Simulation summary

According to r2SCAN meta-GGA, tetragonal ZrPd<sub>6</sub>Pt [P4/mmm] has a shear modulus of 64.0 GPa, a Young's modulus of 173 GPa, a Poisson ratio of 0.35, a density of 12.4 g/cm³, a hydrostatic bulk modulus of 193 GPa and a universal anisotropy index of 1.1.
At the r2SCAN meta-GGA level, trigonal PbNpIrO<sub>6</sub> [P-31c] shows a net magnetic moment of 0.00 μB per atom.
According to r2SCAN meta-GGA, Sr2Zn3Al [P-6m2] has a formation energy of -0.25 eV per atom.
According to r2SCAN meta-GGA, orthorhombic EuPdPt [Imma] has a colour CIELAB (L*) of 81, a colour CIELAB (a*) of -2, a colour CIELAB (b*) of 4 and a colour CIELAB (C*) of 4.
According to r2SCAN meta-GGA, NdZn2 [Imma] has a mean Bader basin volume (Nd) of 21.9 Å³ and a mean Bader basin volume (Zn) of 20.7 Å³.
According to r2SCAN meta-GGA, orthorhombic SrCu<sub>2</sub>Si [Cmcm] has a volume of 19.0 Å³ per atom.
According to r2SCAN meta-GGA, Sr2Co2CP2 [C2/m] has a states at the Fermi level per eV per atom of its element (Sr 4d) of 0.22, a states at the Fermi level per eV per atom of its element (Co 3d) of 0.76, a states at the Fermi level per eV per atom of its element (C 2p) of 0.22 and a states at the Fermi level per eV per atom of its element (P 3p) of 0.33.
At the r2SCAN meta-GGA level, rhombohedral Y<sub>3</sub>Rh<sub>8</sub>In [R3m] (remark: metallic, and in good metals electrons carry most of the heat) shows a bulk over shear modulus of 2.70, a longitudinal sound speed of 5.11 km/s, a transverse sound speed of 2.54 km/s, a mean sound speed of 2.85 km/s, a Debye temperature of 328 K and a minimum lattice thermal conductivity of 0.85 W/(m K).